Calculated properties

RuZn5 in Immm, #71; r²SCAN; atomic volume 13.6 Å³ per atom
ScNiRu2C in P4/mmm, #123; r²SCAN; Drude plasma energy ħΩ_p 3.07 eV; rms Fermi velocity ⟨v_F²⟩^(1/2) 4.30 ×10⁵ m/s; resistivity–mean free path product (ρλ) 24.3 ×10⁻¹⁶ Ω m²; smallest intraband plasma frequency 1.81 eV; plasma frequency along the direction where it is highest 3.53 eV; ρ0λ along the best axis 18.7 ×10⁻¹⁶ Ω m²
In5Se5Br in Pmn21; r²SCAN+rVV10; ∂Eg/∂p -105 meV/GPa; computed dE_g/d ln V 3.72 eV; computed V(∂Eg^dir/∂V) 2.25 eV; hydrostatic bulk modulus 35.4 GPa
TiFeRuIr in F-43m, #216; r²SCAN; average partial charge on titanium by Bader partitioning 1.55 e; average partial charge on iron by Bader partitioning 0.65 e; average partial charge on ruthenium by Bader partitioning -0.72 e; average partial charge on iridium by Bader partitioning -1.49 e